Q: What does rVV10 give for Pb_Ge in tetragonal Ti2Ge (I4/mmm) (1/10 substitution) (remark: doubtful: it includes the strain energy of another functional's geometry)?
A: The ΔE_sub is 1.93 eV.